We ran transition-state theory on optB88-vdW//r2SCAN+rVV10 on MoCl5 adsorbed on TiN(111) fully covered by F atoms sitting where the next N layer would be (simulation cell cross-section 0.93 nm²) (remark: not checked against measurements) and found that its Arrhenius activation energy of molecular desorption at 250 °C is 0.65 eV, its base-10 logarithm of the rate constant for desorption of the intact molecule in s⁻¹ at 150 °C is 9.2, its base-10 logarithm of the rate constant for desorption of the intact molecule in s⁻¹ at 250 °C is 10.7, its base-10 logarithm of the rate constant for desorption of the intact molecule in s⁻¹ at 350 °C is 11.7 and its base-10 logarithm of the rate constant for desorption of the intact molecule in s⁻¹ at 450 °C is 12.4.
We ran transition-state theory on r2SCAN+rVV10 on bis(cyclopentadienyl)ruthenium adsorbed on NH2-covered SiO2(101) in the α-cristobalite phase with an areal density of 4.9 NH2/nm² (simulation cell cross-section 1.63 nm²) (remark: not checked against measurements; the slab has a lower form; the surface is metastable, as it has a lower form) and found that its Arrhenius activation energy of molecular desorption at 250 °C is 0.68 eV, its log₁₀ of the Arrhenius prefactor for desorption of the intact molecule, in s⁻¹, at 250 °C is 16.4, its base-10 logarithm of the rate constant for desorption of the intact molecule in s⁻¹ at 150 °C is 8.2, its base-10 logarithm of the rate constant for desorption of the intact molecule in s⁻¹ at 250 °C is 9.8, its base-10 logarithm of the rate constant for desorption of the intact molecule in s⁻¹ at 350 °C is 10.9 and its base-10 logarithm of the rate constant for desorption of the intact molecule in s⁻¹ at 450 °C is 11.6.
When tricarbonyl(trimethylenemethane)ruthenium adsorbed on a full inhibitor layer of pinacolborane (bound by HBpin → BC6H12O2* + ½ H2; 2.5 per nm²), less one molecule per cell, on clean Ru(0001) (simulation cell cross-section 1.57 nm²) is calculated with transition-state theory on optB88-vdW//r2SCAN+rVV10 (remark: not checked against measurements; with estimated vibrations), the Arrhenius activation energy of molecular desorption at 250 °C is 3.36 eV, the base-10 logarithm of the rate constant for desorption of the intact molecule in s⁻¹ at 150 °C is -21.8, the base-10 logarithm of the rate constant for desorption of the intact molecule in s⁻¹ at 250 °C is -14.1 and the base-10 logarithm of the rate constant for desorption of the intact molecule in s⁻¹ at 350 °C is -9.0.
When triisobutylaluminium adsorbed on a full inhibitor layer of aniline (bound by aniline → C6H6N* + ½ H2; 2.7 per nm²), less one molecule per cell, on clean W(110) (simulation cell cross-section 1.48 nm²) is calculated with transition-state theory on optB88-vdW//r2SCAN+rVV10 (remark: not checked against measurements; with estimated vibrations), the Arrhenius activation energy of molecular desorption at 250 °C is 1.70 eV, the base-10 logarithm of the rate constant for desorption of the intact molecule in s⁻¹ at 150 °C is -0.9, the base-10 logarithm of the rate constant for desorption of the intact molecule in s⁻¹ at 250 °C is 3.0 and the base-10 logarithm of the rate constant for desorption of the intact molecule in s⁻¹ at 350 °C is 5.6.
When tris(methylcyclopentadienyl)yttrium adsorbed on a full inhibitor layer of aniline (bound by aniline + OH* → C6H6N* + H2O; 4.2 per nm²) on amorphous HfO2 film surface with an areal OH density of 6.7/nm² (simulation cell cross-section 1.19 nm²) is calculated with transition-state theory on r2SCAN+rVV10 (remark: not checked against measurements; one patch of a glass that a learned potential made; with estimated vibrations), the Arrhenius activation energy of molecular desorption at 250 °C is 0.76 eV, the log₁₀ of the Arrhenius prefactor for desorption of the intact molecule, in s⁻¹, at 250 °C is 18.2, the base-10 logarithm of the rate constant for desorption of the intact molecule in s⁻¹ at 150 °C is 9.1, the base-10 logarithm of the rate constant for desorption of the intact molecule in s⁻¹ at 250 °C is 10.9 and the base-10 logarithm of the rate constant for desorption of the intact molecule in s⁻¹ at 350 °C is 12.0.
We ran transition-state theory on r2SCAN+rVV10 on MoCl5 adsorbed on a full inhibitor layer of butanethiol (bound by BuSH → C4H9S* + ½ H2; 6.5 per nm²) on clean NiAl(110) surface (simulation cell cross-section 0.92 nm²) (remark: not checked against measurements; the adsorbed precursor is ionized, so this holds only at about one per cell; with estimated vibrations) and found that its Arrhenius activation energy of molecular desorption at 400 °C is 1.12 eV, its log₁₀ of the Arrhenius prefactor for desorption of the intact molecule, in s⁻¹, at 400 °C is 16.8, its base-10 logarithm of the rate constant for desorption of the intact molecule in s⁻¹ at 250 °C is 6.0, its base-10 logarithm of the rate constant for desorption of the intact molecule in s⁻¹ at 400 °C is 8.5 and its base-10 logarithm of the rate constant for desorption of the intact molecule in s⁻¹ at 550 °C is 10.0.
We ran transition-state theory on optB88-vdW//r2SCAN+rVV10 on MoF6 adsorbed on a full inhibitor layer of ethanol (bound by EtOH → C2H5O* + ½ H2; 5.9 per nm²) on clean Mo(110) (simulation cell cross-section 1.54 nm²) (remark: not checked against measurements; the adsorbed precursor is ionized, so this holds only at about one per cell; with estimated vibrations) and found that its Arrhenius activation energy of molecular desorption at 400 °C is 2.10 eV, its base-10 logarithm of the rate constant for desorption of the intact molecule in s⁻¹ at 250 °C is -4.9, its base-10 logarithm of the rate constant for desorption of the intact molecule in s⁻¹ at 400 °C is -0.4 and its base-10 logarithm of the rate constant for desorption of the intact molecule in s⁻¹ at 550 °C is 2.4.
When RuO4 adsorbed on a full inhibitor layer of butyltrihydroxysilane (bound by Si(nBu)(OH)3 → SiC4H11O3* + ½ H2; 5.4 per nm²) on clean Cu(111) (simulation cell cross-section 1.48 nm²) is calculated with transition-state theory on r2SCAN+rVV10 (remark: not checked against measurements; the reference layer relaxed to a lower form; with estimated vibrations), the Arrhenius activation energy of molecular desorption at 250 °C is 0.46 eV, the log₁₀ of the Arrhenius prefactor for desorption of the intact molecule, in s⁻¹, at 250 °C is 15.4, the base-10 logarithm of the rate constant for desorption of the intact molecule in s⁻¹ at 150 °C is 9.9, the base-10 logarithm of the rate constant for desorption of the intact molecule in s⁻¹ at 250 °C is 11.0 and the base-10 logarithm of the rate constant for desorption of the intact molecule in s⁻¹ at 350 °C is 11.7.